formula & case & functional & remark & result \\
\hline
α-cristobalite SiO2(101) with 2.4 OSiMe3 and 2.4 OH per nm² & etch step (*O)Si(CH3)3 + HBr(g) → (*O)SiBr(CH3)2 + CH4(g) (HBr replacing CH3), 1.63 nm² cell & r2SCAN+rVV10 & this method missed its lab check on barriers & forward activation barrier starting from the adsorbed reactant 1.34 eV; transition-state energy relative to the separated reactants 1.00 eV; activation energy of the reverse reaction, measured from the adsorbed products 2.34 eV; Ea,overall (largest rise from any state to a later one, incl. desorption) 1.34 eV \\
Si(110):H with one Si–H bond per top-layer atom & reaction Si-H* + SiHCl3 → Si-SiHCl2* + HCl, A = 1.25 nm² per cell & ωB97M-V//r2SCAN+rVV10 & r2SCAN+rVV10 missed its lab check on barriers & ETS − EIS, with the adsorbed state as initial state (IS) 2.83 eV; transition-state energy relative to the separated reactants 2.48 eV \\